Computed values

formula & symmetry & theory & result \\
\hline
tetragonal intermetallic HfTiMoAg & P4mm & HSE & lowest optical-branch frequency at the BZ center (negative for an imaginary mode) 73.50 cm^-1 \\
ZrMoV4 & F-43m & HSE & density of states N(E) averaged over approximately E$_F$ ± 0.2 eV 1.071 states/eV per atom; elastic stiffness c11 160.1 GPa; elastic stiffness c12 218.3 GPa; elastic stiffness c44 23.44 GPa \\